Calculated properties

r2SCAN ΔSCF on r2SCAN+rVV10 geometries gives a surface Hf atom (bonded to 6 O, and to Cl of the adsorbate; 1.3 Å below the adsorbate-free surface's top heavy atom) beside the adsorbed product of the step MoO2Cl2 → MoO2Cl* + Cl* on clean monoclinic HfO2(-111) surface (adsorbate coverage of 0.76 per nm²) (remark: its lab check passed, but had no case like this; its calibration, in a metal, may not carry over; the product may have lower forms; less sure for a transition metal in a compound) a core-level Hf 4f7/2 binding energy (from the vacuum level of the adsorbate-free surface, calibrated to one measured line) of 21.67 eV.